DFT results

Task: estimate the LDA+SOC result for diiron silicide (Fe2Si) in P-3m1 (+1.6% [0001] uniaxial strain).
Answer: DOS near E_F (about ±0.2 eV) 0.707 states/eV per atom, largest on-site spin moment 2.405 μ_B and maximum absolute site-resolved orbital moment m_orb 0.050 μ_B

Q: What does r2SCAN give for La5SbBi4 in I4/m (-2% uniaxial strain along [001])?
A: The DOS near E_F (about ±0.2 eV) is 0.078 states/eV per atom, the strain energy per atom is 6.136 meV/atom and the tension-positive uniaxial stress is -2.698 GPa.

Task: estimate the PBEsol result for NiCu9 in Cm (-2% uniaxial strain along [001]).
Answer: DOS near E_F (about ±0.2 eV) 0.377 states/eV per atom, strain energy per atom 1.936 meV/atom and tension-positive uniaxial stress -2.603 GPa

Q: What does optB88-vdW give for MoRe2Se4Te2 in P3m1?
A: The DOS near E_F (about ±0.2 eV) is 0.495 states/eV per atom.

Q: What does TM give for Co4MnPt in P2/m (+4.5% [100] uniaxial strain)?
A: The DOS near E_F (about ±0.2 eV) is 0.859 states/eV per atom, the spin polarisation of the electronic states near the Fermi level is -50.15 % and the largest on-site spin moment is 3.030 μ_B.

Q: What does HSE06 give for Sr2RhCdN in P4/mmm (+1% uniaxial strain along [001])?
A: The DOS near E_F (about ±0.2 eV) is 0.258 states/eV per atom.

Q: What does PBEsol+SOC give for CrRh2Sn in Fm-3m?
A: The DOS near E_F (about ±0.2 eV) is 0.732 states/eV per atom, the largest on-site spin moment is 3.015 μ_B and the maximum absolute site-resolved orbital moment m_orb is 0.015 μ_B.

Task: estimate the HSEsol result for Ag3Ti2 in I4/mmm.
Answer: DOS near E_F (about ±0.2 eV) 0.432 states/eV per atom, spin polarisation of the electronic states near the Fermi level -3.75 % and largest on-site spin moment 0.948 μ_B

Task: estimate the LDA result for AgCuIr4 in Amm2.
Answer: DOS near E_F (about ±0.2 eV) 1.267 states/eV per atom

Q: What does optB88-vdW give for FeGa3Ge2Sc3 in P-62m (+2% (10-10) biaxial strain)?
A: The DOS near E_F (about ±0.2 eV) is 0.354 states/eV per atom.

Task: estimate the LDA result for Co4NiRh in P-6m2.
Answer: DOS near E_F (about ±0.2 eV) 1.116 states/eV per atom, spin polarisation of the electronic states near the Fermi level -13.18 %, shear modulus (VRH average) 125.8 GPa, polycrystalline Young's modulus (Hill) 325.5 GPa, c11 447.1 GPa and c12 192.9 GPa

Task: estimate the PBEsol result for NiV in P4/mmm.
Answer: DOS near E_F (about ±0.2 eV) 0.926 states/eV per atom and average band velocity magnitude at E_F 3.655 10⁵ m/s

Task: estimate the AM05 result for AlCuTi2 in P21/m (+2.4% [100] uniaxial strain).
Answer: DOS near E_F (about ±0.2 eV) 0.780 states/eV per atom

Task: estimate the r2SCAN result for Al8Cu in I4/mmm ((001) plane strained biaxially by +2%, remaining dimensions unchanged).
Answer: DOS near E_F (about ±0.2 eV) 0.317 states/eV per atom and ⟨σ_∥⟩ (tension positive) 4.467 GPa

Task: estimate the PBEsol result for FeNiPt2 in P4/mmm (-0.75% (001) biaxial strain).
Answer: DOS near E_F (about ±0.2 eV) 0.905 states/eV per atom, average band velocity magnitude at E_F 3.216 10⁵ m/s, spin polarisation of the electronic states near the Fermi level -54.05 %, largest on-site spin moment 3.153 μ_B, strain energy per atom 1.697 meV/atom and ⟨σ_∥⟩ (tension positive) -2.676 GPa

Task: estimate the r2SCAN result for Ni3CuAl6 in P3m1 (+2.25% shear strain between [1-100] and [0001]).
Answer: DOS near E_F (about ±0.2 eV) 0.223 states/eV per atom, strain energy per atom 2.088 meV/atom and shear stress σ_s 2.171 GPa

Task: estimate the r2SCAN+SOC result for SrAu2Zn2 in P4/nmm (remark: doubtful).
Answer: DOS near E_F (about ±0.2 eV) 0.439 states/eV per atom

Q: What does r2SCAN give for Np2Pt2Sn in P4/mbm?
A: The DOS near E_F (about ±0.2 eV) is 0.940 states/eV per atom, the spin polarisation of the electronic states near the Fermi level is 45.60 % and the largest on-site spin moment is 3.637 μ_B.

Task: estimate the r2SCAN result for Cu4Ni3Rh in I4/mmm.
Answer: DOS near E_F (about ±0.2 eV) 1.176 states/eV per atom, spin polarisation of the electronic states near the Fermi level -70.77 % and largest on-site spin moment 0.720 μ_B

Task: estimate the r2SCAN+rVV10 result for AgBi2PSe2 in I-4m2.
Answer: DOS near E_F (about ±0.2 eV) 0.248 states/eV per atom

Q: What does PBEsol give for L12 Fe3Pt in Pm-3m (-0.5% (111) biaxial strain)?
A: The DOS near E_F (about ±0.2 eV) is 1.117 states/eV per atom, the average band velocity magnitude at E_F is 3.194 10⁵ m/s, the spin polarisation of the electronic states near the Fermi level is -43.74 %, the largest on-site spin moment is 2.672 μ_B, the strain energy per atom is 0.966 meV/atom and the ⟨σ_∥⟩ (tension positive) is -1.822 GPa.
In the lab, unstrained Fe3Pt (ordered fcc, Pm-3m) shows an ordered moment of 2.7 μB (for Fe).

Task: estimate the HSE06 result for Hf2Mn2N in Cmmm (cell parameters taken from Hf2Ti2N).
Answer: DOS near E_F (about ±0.2 eV) 0.414 states/eV per atom, spin polarisation of the electronic states near the Fermi level 0.55 % and largest on-site spin moment 3.879 μ_B

Task: estimate the PBEsol+D3 result for Al3Cu2 in P-3m1 ((10-10) plane strained biaxially by +1.6%, remaining dimensions unchanged).
Answer: DOS near E_F (about ±0.2 eV) 0.283 states/eV per atom

Q: What does LDA give for Ni3PdPt2 in P2/m (cell parameters taken from Co2PdNi3)?
A: The DOS near E_F (about ±0.2 eV) is 1.683 states/eV per atom, the spin polarisation of the electronic states near the Fermi level is -26.34 % and the largest on-site spin moment is 0.442 μ_B.